Mg3NiO4 (space group R-3m), start: r²SCAN
functional: spin-polarised G0W0@r²SCAN
E(lowest empty d) − E_CBM (G0W0, r2SCAN starting point): 0.19 eV

cubic Ni2GeO4 (space group Fd-3m), start: r²SCAN
functional: spin-polarised G0W0@r²SCAN
E(lowest empty d) − E_CBM (G0W0, r2SCAN starting point): 0.86 eV